First-principles data

r2SCAN run on Al₂Ga₃N₂P₃ (space group R3m, rhombohedral) finished: average volume per atom = 16.6 A^3/atom
BEEF-vdW run on Tl₂GeClBr₃ (space group Immm, orthorhombic) finished: average volume per atom = 36.3 A^3/atom
LAK run on Al₂Ag₂La (space group I4/mmm, tetragonal), at 1.5 GPa finished: average volume per atom = 22.1 A^3/atom
HSE06 run on Sb₂AlP₂As (space group P-3m1, trigonal) finished: average volume per atom = 20.5 A^3/atom